{"compound": "diamond-cubic Ge", "system": "Pd_Ge defect", "method": "DD-RSH-CAM", "distance from the Pd atom to its nearest neighbour, Ge (charge 0) [Å]": 2.36, "displacement of the Pd atom from the lattice site (charge 0) [Å]": 0.23, "distance from the Pd atom to its nearest neighbour, Ge (charge -1) [Å]": 2.36, "displacement of the Pd atom from the lattice site (charge -1) [Å]": 0.13, "distance from the Pd atom to its nearest neighbour, Ge (charge -2) [Å]": 2.34, "displacement of the Pd atom from the lattice site (charge -2) [Å]": 0.02}
{"compound": "alpha-GeTe", "system": "Pd_i defect", "method": "DD-RSH-CAM", "distance from the Pd atom to its nearest neighbour, Ge (charge 0) [Å]": 2.54}